DFT results

We ran r2SCAN meta-GGA on tetragonal Rb2HCl in P4/mbm, No. 127 and found that its calculated Eg (direct) is 3.942 eV.